Crystal  System  Method  Wiberg bond order from Zn to the ligand's phenolic O  Wiberg bond order from Zn to the ligand's carbonyl O  Smallest Zn–O(water) Wiberg bond index (WBI)  max Wiberg BO for Zn–aqua bonds
[Zn(C6H5O3)(H2O)4]+ in water  octahedral, singlet, ligand bound by 1 carbonyl O and 1 phenolic O; ligand, in any protonation state: maltolate  ωB97M-V/SMD//B3LYP-D4 with no outer waters  0.16  0.12  0.09  0.11